Calculated properties

PBEsol (partly with r2SCAN force constants) + T-matrix and Boltzmann transport run on beta-gallia, Si incorporated on the O sublattice (Si_O), threefold (two tetrahedral Ga neighbors) O site, neutral, Si relaxed off the site, 1e20 defects/cm³ (remark: the same calculation in r2SCAN missed its lab check) finished: average phonon-defect scattering rate at 1.5 THz due to force-constant changes only = 4.0 ns⁻¹, average phonon-defect scattering rate at 2 THz due to force-constant changes only = 23 ns⁻¹, average phonon-defect scattering rate at 3 THz due to force-constant changes only = 130 ns⁻¹, average phonon-defect scattering rate at 4 THz due to force-constant changes only = 120 ns⁻¹, average phonon-defect scattering rate at 6 THz due to force-constant changes only = 130 ns⁻¹
HSE06 (partly with r2SCAN force constants) + T-matrix and Boltzmann transport run on indium(III) arsenide (InAs), Mn incorporated on the In sublattice (Mn_In), charge -1, 5 unpaired electrons, no free-carrier scattering, 1e20 defects/cm³ (remark: the same calculation in r2SCAN missed its lab check on dopants that give free carriers; the defect's scattering is probably a little low; leaves out scattering by the defect's spin or reorientation; the change in the bonds probably reaches beyond the atoms calculated) finished: average phonon-defect scattering rate at 0.5 THz due to force-constant changes only = 0.037 ns⁻¹, average phonon-defect scattering rate at 1 THz due to force-constant changes only = 1.1 ns⁻¹, average phonon-defect scattering rate at 1.5 THz due to force-constant changes only = 12 ns⁻¹, average phonon-defect scattering rate at 2 THz due to force-constant changes only = 13 ns⁻¹
r2SCAN + T-matrix and Boltzmann transport run on ZnInGaO4 in R3m, Sn on Ga's site, ordered model, charge +1, no free-carrier scattering, 1e20 defects/cm³ (remark: this method missed its lab check on dopants that give free carriers; the defect's scattering is probably a little low; the real, disordered material conducts heat much less well) finished: average phonon-defect scattering rate at 0.5 THz due to force-constant changes only = 0.0029 ns⁻¹, average phonon-defect scattering rate at 4 THz due to force-constant changes only = 11 ns⁻¹
PBEsol (partly with r2SCAN force constants) + T-matrix and Boltzmann transport run on indium(III) nitride (InN), As incorporated on the N sublattice (As_N), neutral, 1e20 defects/cm³ (remark: the same calculation in r2SCAN missed its lab check; the host's gap nearly or wholly closes in this functional) finished: average phonon-defect scattering rate at 0.5 THz due to force-constant changes only = 0.021 ns⁻¹, average phonon-defect scattering rate at 1 THz due to force-constant changes only = 0.50 ns⁻¹, average phonon-defect scattering rate at 1.5 THz due to force-constant changes only = 6.4 ns⁻¹, average phonon-defect scattering rate at 2 THz due to force-constant changes only = 92 ns⁻¹, average phonon-defect scattering rate at 3 THz due to force-constant changes only = 53 ns⁻¹, average phonon-defect scattering rate at 4 THz due to force-constant changes only = 42 ns⁻¹
r2SCAN + T-matrix and Boltzmann transport run on gallium(III) nitride (GaN), Cr incorporated on the Ga sublattice (Cr_Ga), neutral, 3 unpaired electrons, 1e20 defects/cm³ (remark: this method missed its lab check; leaves out scattering by the defect's spin or reorientation) finished: average phonon-defect scattering rate at 1 THz due to force-constant changes only = 0.37 ns⁻¹, average phonon-defect scattering rate at 1.5 THz due to force-constant changes only = 2.3 ns⁻¹, average phonon-defect scattering rate at 2 THz due to force-constant changes only = 9.4 ns⁻¹, average phonon-defect scattering rate at 3 THz due to force-constant changes only = 67 ns⁻¹, average phonon-defect scattering rate at 4 THz due to force-constant changes only = 48 ns⁻¹, average phonon-defect scattering rate at 6 THz due to force-constant changes only = 19 ns⁻¹
r2SCAN + T-matrix and Boltzmann transport run on AlSb in F-43m, Ge on Al's site, charge -1, Ge relaxed off the site, like an interstitial beside a vacancy, no free-carrier scattering, 1e20 defects/cm³ (remark: this method missed its lab check on dopants that give free carriers; the defect's scattering is probably a little low) finished: average phonon-defect scattering rate at 0.5 THz due to force-constant changes only = 0.15 ns⁻¹, average phonon-defect scattering rate at 1 THz due to force-constant changes only = 4.9 ns⁻¹, average phonon-defect scattering rate at 1.5 THz due to force-constant changes only = 100 ns⁻¹, average phonon-defect scattering rate at 2 THz due to force-constant changes only = 91 ns⁻¹, average phonon-defect scattering rate at 3 THz due to force-constant changes only = 80 ns⁻¹